{"formula": "orthorhombic WMoC", "sg": "P21212", "case": "(010) slab, 5.2 Å slab", "xc": "DFT (PBE)", "N(E) within ~0.2 eV of EF [states/eV per atom]": 0.663}